First-principles data

1. cubic Y2O3 (Ia-3), Ca on Y's site next to a vacancy of O, charge +1, on the Y site with 6 O at 2.28 Å: r2SCAN Bader charge of one O atom 5.3 Å from the defect center -1.44 e
2. (101)-oriented α-cristobalite SiO2 with a single-silanol surface concentration of 4.9 × 10¹⁴ cm⁻², O atom (in a molecule with no bond to the surface; bonded to C and Ni; one of 4 alike) of intact adsorbed Ni(acac)2, surface coverage 0.61 nm⁻²: r²SCAN on r²SCAN+rVV10 geometries Bader charge on O in the ground state -1.12 e, net Bader charge of the core-ionized oxygen atom, core-hole charge included -0.70 e, Bader electrons gained by the adsorbate upon core-hole creation (overestimates the charge transfer) 0.07, initial-state O 1s CLS range over like atoms (max − min) 0.09 eV
3. sapphire (alumina), N-Zr pair (NO–ZrAl), charge state 0: r2SCAN Bader charge of one O atom 2.7 Å from the defect center -1.68 e, Bader charge of one O atom 2.9 Å from the defect center -1.68 e, Bader charge of one O atom 3.0 Å from the defect center -1.68 e, Bader charge of one O atom 3.1 Å from the defect center -1.62 e, Bader charge of one O atom 3.3 Å from the defect center -1.67 e, Bader charge of one O atom 3.4 Å from the defect center -1.67 e
4. pristine (-111) facet of m-HfO2, surface O atom (bonded to 2 Hf, and to Ta of the adsorbate; 0.1 Å above the adsorbate-free surface's top heavy atom) beside intact adsorbed TaCl5, surface coverage 0.76 nm⁻²: r²SCAN on r²SCAN+rVV10 geometries Bader charge on O in the ground state -1.20 e, net Bader charge of the core-ionized oxygen atom, core-hole charge included -0.76 e
5. CoSi2(111) (bare, Si-Co-Si termination), O atom (in Cl2OW; bonded to W, and to Si and Co of the surface) of reacted WOCl4 (split into Cl2OW (on Co and Si), Cl (on Si) and Cl (on Co and Si)), surface coverage 0.91 nm⁻²: r²SCAN on r²SCAN+rVV10 geometries (remark: other products may be lower) Bader charge on O in the ground state -1.35 e, net Bader charge of the core-ionized oxygen atom, core-hole charge included -0.87 e, Bader electrons gained by the adsorbate upon core-hole creation (overestimates the charge transfer) 0.72
6. hexagonal La2O3 (P-3m1), Hf on La's site next to Hf on La's site, charge 0, on the O site with 4 La at 2.37 to 2.45 Å: r2SCAN Bader charge of one O atom 1.3 Å from the defect center -1.36 e, Bader charge of one O atom 1.6 Å from the defect center -1.38 e, average Bader charge of 2 O atoms 2.7 Å from the defect center -1.38 e, average Bader charge of 2 La atoms 2.8 Å from the defect center 2.10 e, average Bader charge of 2 O atoms 3.1 Å from the defect center -1.37 e, average Bader charge of 2 O atoms 3.6 Å from the defect center -1.40 e
7. NH2- and NH-covered beta-phase Si3N4(0001) (6.0 and 6.0 per nm², respectively), O atom (in a molecule with no bond to the surface; bonded to C; accepting an H bond from N) of intact adsorbed tBuCOOH, surface coverage 0.67 nm⁻²: r²SCAN on r²SCAN+rVV10 geometries Bader charge on O in the ground state -1.23 e, net Bader charge of the core-ionized oxygen atom, core-hole charge included -0.70 e, Bader electrons gained by the adsorbate upon core-hole creation (overestimates the charge transfer) 0.10
8. OH- and H-passivated Si(100)-2×1 (one of each per dimer, OH lining one side of the row and H the other), O atom (in C4H12O4Ti; bonded to C and Ti, and to Si of the surface) of reacted Ti(OMe)4 (turned into C4H13O5Ti (with OH from the slab, on Si)), surface coverage 0.85 nm⁻²: r²SCAN on r²SCAN+rVV10 geometries (remark: the surface is metastable, as it has a lower form; other products may be lower) Bader charge on O in the ground state -1.38 e, net Bader charge of the core-ionized oxygen atom, core-hole charge included -0.82 e, Bader electrons gained by the adsorbate upon core-hole creation (overestimates the charge transfer) 0.18